Simulation summary

formula  symmetry  system  method  remark  result
NbRu6Ta5  No. 12  at a pressure of 6 GPa  r2SCAN meta-GGA  -  longest Ru bond length in the first coordination shell 3.217 Å; ΔV/V0 -2.203 %
Ge2Ru6Si  No. 174  +1% (0001) biaxial strain, out-of-plane dimension fixed  DFT (PBEsol)  doubtful  longest Ru bond length in the first coordination shell 3.010 Å
CoIr2RuSi8  No. 10  uniaxially strained by +3% along [010]  DFT (PBE)  -  longest Ru bond length in the first coordination shell 2.485 Å; average transverse strain -1.270 %
orthorhombic B2Ru  -  biaxial ε∥ = +2.4%, (001) plane  r2SCAN meta-GGA  -  longest Ru bond length in the first coordination shell 2.269 Å; strain perpendicular to the (001) plane -0.933 %
Co2NiRuSi8  No. 47  biaxial ε∥ = +0.75%, (001) plane  r2SCAN meta-GGA  -  longest Ru bond length in the first coordination shell 2.439 Å; strain perpendicular to the (001) plane -0.844 %
Al6CuRu2  No. 12  at a pressure of 5 GPa  DFT (PBE)  -  longest Ru bond length in the first coordination shell 3.191 Å; ΔV/V0 -3.272 %
Co2Ru2TaTi  No. 44  biaxial ε∥ = -1.5%, (010) plane  r2SCAN meta-GGA  -  longest Ru bond length in the first coordination shell 2.907 Å; strain perpendicular to the (010) plane 1.478 %
O4RuW  No. 65  -  DFT (PBE)  -  longest Ru bond length in the first coordination shell 2.040 Å